Computed values

Ta2NbGa2 in P4/mbm, (100) surface, 6.8 Å film
functional: DFT (LDA)
work function: 4.57 eV

Sn2Cu(311) slab in Fm-3m, 9.6 Å thick film
functional: BEEF-vdW
remark: doubtful: it includes the strain energy of another functional's geometry
surface energy: 0.51 J/m²

B-type Y2O3(001) slab, 5.6 Å thick film
functional: HISS
calculated smallest direct gap: 2.949 eV
experimental value: bulk Y2O3 (Ia-3): band gap = 5.6 eV (approximate)

RhNb2(100) slab in I4/mcm, 12.4 Å thick film
functional: DFT (LDA)
calculated band gap: 0.00 eV